First-principles data

Within LAK, CsF4Fe [P4/nmm] (remark: not the ground state) is found to have a maximum local spin moment of 4.325 μB.
A neutral Hf-on-Pt antisite (Hf_Pt) in HfPtS2Se2 [P-3m1] (24-atom host supercell, chemical potentials taken from the elemental phases) was studied in HSE06 hybrid DFT (remark: doubtful: it includes the strain energy of another functional's geometry), where its energy of formation equals -2.29 eV.